Simulation summary

When a SnGaNi(100) slab (space group F$\bar{4}$3m) (spin polarisation off) is calculated with DFT (r2SCAN), the work function Φ is 4.3 eV.

We ran DFT (r2SCAN) on a GaCo$_{4}$Fe$_{7}$(122) slab (space group P$\bar{1}$) and found that its work function Φ is 4.8 eV.